Computed values

r2SCAN+rVV10 gives a top Cu atom (originally bonded to 3 Cl) carrying 1 CH3CN on (110) CuCl surface (1.60 nm^2 surface supercell) (remark: the whole slab distorted, so it may not be the real surface) a q$_{Bader}$(Cu) of 0.74 e, a Q$_{Bader}$(ligands, total) of -0.01 e, an outward relaxation of the Cu atom of 0.73 Å, a shortest copper–surface bond length of 2.32 Å and a residual coordination number of the Cu atom to the surface of 3.
transition-state theory with Eckart tunneling on PW6B95-D3(BJ)//ωB97X-D3(BJ) gives the gas-phase oxidative addition WCp2 + CH4 → WH(CH3)Cp2 (remark: the same calculation in ωB97M-V missed its lab check on rates; needs a change of spin, so may be far slower; may be far slower at low pressure; a path in another spin may be far faster; strong spin-orbit coupling is left out) a common logarithm of the limiting high-pressure second-order rate constant in cm³/(molecule·s) at 100 °C via the triplet pathway of -36.0, a common logarithm of the limiting high-pressure second-order rate constant in cm³/(molecule·s) at 200 °C via the triplet pathway of -31.0, a common logarithm of the limiting high-pressure second-order rate constant in cm³/(molecule·s) at 300 °C via the triplet pathway of -27.6 and a common logarithm of the limiting high-pressure second-order rate constant in cm³/(molecule·s) at 400 °C via the triplet pathway of -25.2.
RPBE//r2SCAN+rVV10 predicts that the reaction AlMe3 → AlMe2* + Me* (dissociative adsorption) on monolayer MoS2, with one top S in 16 missing (1.40 nm² cell) (remark: not checked against measurements; the path was followed in a higher electronic state) has a reaction energy relative to the separated reactants of 2.20 eV.
PBEsol at r2SCAN's lattice predicts that an O-site vacancy adjacent to a substitutional B impurity at the Mg site (V$_{O}$–B$_{Mg}$) in rock-salt MgO (defect charge 0, Cs point symmetry) has an average distance between the defect B atom and 2 neighboring O atoms of 1.507 Å.
LAK on r2SCAN geometries predicts that an O atom (bonded to 3 Ga; 3.89 Å from the defect) at interstitial H (charge +1; as a hydroxyl; nearest metals Ga at 2.5 Å, Ga at 2.5 Å, Ga at 2.8 Å, Ga at 2.9 Å and Ga at 3.2 Å) in non-crystalline Ga$_2$O$_3$ (remark: such values missed their lab check; a learned potential made the glass; includes a lasting rearrangement of the glass) has a C_Q (e²qQ/h) of ¹⁷O of 4.17 MHz.
r2SCAN+rVV10//rev-vdW-DF2 gives the reaction Zr(MeCp)(CH3)* → Zr(CH3)* + (MeCp)* on Si-terminated ZrSi2(021) (axes c < a < b) (remark: this method puts whole depositions too far uphill) a reaction energy with each species adsorbed separately of 1.21 eV.
PBEsol on r2SCAN geometries predicts that an Ir interstitial (Ir$_{i}$) in Ti$_3$SiC$_2$ (space group P6$_3$/mmc) (remark: not checked against measurements) has a dissolution energy of Ir, referenced to bulk Ir of 0.36 eV.
ωB97M-V/SMD//B3LYP-D4 gives the first intermediate in the aqueous cleavage of the Si-O bond of Si(OSi(OH)3)F2-OSi(OH)3 (a cluster model of SiO2) by acid hydrolysis with H3O⁺ (3 further explicit waters, etchant at 1 mol/L, associative path; at this point: adduct) a Wiberg bond index (WBI) for the Si-O bond to the departing group of 0.69, a q$_{IAO}$(central Si) of 2.01 e and a net atomic charge of the leaving O from IAO population analysis of -1.02 e.
RPBE//r2SCAN+rVV10 predicts that the reaction HBr(g) → HBr(surface, split or whole) on HBr/GaN(10-10) (1.0 molecules nm⁻² adsorbed on the clean surface) (0.99 nm^2 surface supercell) (remark: not checked against measurements) has a mean energy of reaction for building up this coverage from zero of -2.60 eV.
one-shot HSE06 on r2SCAN+rVV10 orbitals and geometries gives a free-standing (001) film of 6 cation layers cut from α-PbO2-type (Pbcn) TiO2 (indexed on a 4.5 × 5.5 × 4.9 Å cell, 2×1 cell, with 3 H2O taken up on each face per 50 Å² cell) (remark: the same calculation in r2SCAN+rVV10 missed its lab check) a surface energy σ (mean of both faces, relative to the crystal and free H2O at 0 K) of 0.09 J m⁻² and a reaction energy per H$_2$O taken up by the bare film (negative if exothermic) of -1.106 eV.
RPBE//rev-vdW-DF2 gives the surface step Ni(CH$_2$CHCH$_2$)* + H* → Ni* + CH$_3$CHCH$_2$* on the Ni(111) surface (remark: the saddle is only one stage's, and another may be higher; DFT didn't follow the whole path) a ΔE‡ from the separately adsorbed reactants of 1.15 eV.
ωB97X-D3(BJ) gives the product complex of the gas-phase ligand exchange InH2(CH3) + BH3 → InH3 + BH2CH3 (singlet) a Mayer bond index of the additional H–B bond joining the two reactants of 0.60 and a Hirshfeld partial charge summed over the first reactant's atoms of 0.29 e.